Calculated properties

* AgPS3 in No. 136: r2SCAN+rVV10 electron mass (in the ab plane) 3.8 m_e, electron mass (along c) 2.5 m_e